Computed values

According to DFT-r2SCAN, a neutral Ag-on-Cu antisite (next to 12 Cu) in Ag4Cu3 (R-3m) (28-atom cell) has an electronic density of states near the Fermi level (within about 0.4 eV) of 0.261 states/eV per atom. According to DFT-PBEsol, the tetragonal Hf₄IrAs(101) surface (P4/mcc) (6.3 Å thick layer) has a surface formation energy of 1.96 J m⁻². According to PET-OMat-S (machine-learned potential), the cubic SrPdP(001) surface (P2₁3) (12.7 Å thick layer) has a surface formation energy of 0.82 J m⁻². According to RS-DDH, monoclinic YScGa₆Al₄N₁₂ (C2) has an optical absorption threshold at 10 per micron of 4.777 eV, a 589 nm reflectivity of 14.91 %, a 589 nm refractive index of 2.258, an imaginary part of the refractive index at 589 nm of 0.000, a 193 nm refractive index of 3.064 and an imaginary part of the refractive index at 193 nm of 0.792. According to optB88-vdW, a lithium dopant on a titanium site in tetragonal TiAl₂ (I4₁/amd) (site fraction 1/8) (remark: doubtful: it includes the strain energy of another functional's geometry) has a substitution energy E_sub of 0.98 eV. According to r²SCAN+rVV10, the orthorhombic Pd₅NiGeSi₂(010) surface (Amm2) (11.3 Å thick layer) has a work function of 4.78 eV. At the DFT-HSE06 level, a (001)-oriented surface of orthorhombic YInO₃ (yttrium indate) (Pnma) (5.5 Å thick layer) shows a surface formation energy of 1.34 J m⁻². At the DFT-r2SCAN level, a neutral O interstitial in W2P3 (C2/m) (30-atom cell) shows a largest atomic shift in the host crystal of 0.851 Å. According to DFT-r2SCAN, the tetragonal Sr₃YZn₄(110) surface (P4/mmm) (10.6 Å thick layer) has an average nearest-neighbour interatomic distance of 3.074 Å, a height difference between the highest and lowest nuclei in the film of 8.696 Å and a shortest nearest-neighbor distance of 2.855 Å. According to DFT-PBEsol, the monoclinic Pd₄AuIn(010) surface (C2/m) (5.9 Å thick layer) has an electronic density of states near the Fermi level (within about 0.2 eV) of 0.849 states/eV per atom. According to HISS, orthorhombic Sc₅TiRu₆ (Cmmm) has an electronic density of states near the Fermi level (within about 0.4 eV) of 0.457 states/eV per atom. According to DFT-PBEsol, the hexagonal Mg₆In₂Ga(10-10) surface (P-62m) (6.9 Å thick layer) has a work function of 3.98 eV. At the PET-MAD-S 1.6 (machine-learned potential) level, V2MoSi (Ama2) shows a ΔEf of -0.51 eV/atom. According to DFT-HSE06, the neutral selenium self-interstitial in monoclinic ordered ZnS₀.₄Se₀.₂Te₀.₄ (Cm) (simulation box of 30 atoms) has a computed maximum gap around the Fermi energy of 2.150 eV and a computed energy of the lowest unoccupied state relative to the highest occupied state of 2.150 eV. At the rev-vdW-DF2 level, the (101) surface of Ti4IrRh (P4/mmm) (11.6 Å film) shows a work function of 3.36 eV. At the r²SCAN+SOC level, a molybdenum dopant on a zirconium site (next to 4 Sc and 8 Zr) in tetragonal Sc₄Zr₅ (I4/mmm) (site fraction 1/15) shows an electronic density of states near the Fermi level (within about 0.4 eV) of 1.366 states/eV per atom.